DFT results

According to an independent-particle absorption spectrum (r²SCAN+rVV10, shifted to HSE06's gap), NbNaTe₂ [R3m, #160] (gap: HSE06, wavelength: 1064, thickness: 500) (remark: on HSE06's gap) has an absorption coefficient at 1064 nm of 0.00 per μm, a limiting solar efficiency of a film 500 nm thick of 21.6 %, a refractive index at 1064 nm of 4.67 and a birefringence at 1064 nm of 2.046.
According to an independent-particle absorption spectrum (r²SCAN+rVV10, shifted to G0W0's gap), Nb3TeI7 [P3m1] (gap: G0W0, wavelength: 1064, thickness: 500) (remark: on G0W0's gap) has an absorption coefficient at 1064 nm of 0.66 per μm, a refractive index at 1064 nm of 3.33 and a birefringence at 1064 nm of 0.328.